{"compound": "tetragonal ordered Ge0.25Si0.75", "space_group": "P-4m2, No. 115", "system": "+1.2% biaxial strain parallel to (100)", "method": "HSE", "theoretical band gap [eV]": 0.87}
{"compound": "cubic BaSrHfPbO6", "space_group": "F-43m, No. 216", "method": "GW (G0W0 from PBE)", "theoretical minimum direct band gap [eV]": 3.512}